DFT results

crystal	symmetry	system	functional	remark	directional harmonic mean hole mass ⟨1/m<sub>h</sub>*⟩⁻¹ [m_e]
Ba2HfPbO6	P4/mmm	-	PBEsol	doubtful	0.690
YLuAl2O6	I-42m	-	r2SCAN	doubtful	1.248
cadmium tin oxide (CdSnO<sub>2</sub>)	#99	-	rev-vdW-DF2	-	0.725
barium scandium niobium oxide (Ba<sub>2</sub>ScNbO<sub>6</sub>)	#123	uniaxially strained by +2% along [110]	r2SCAN	doubtful	1.666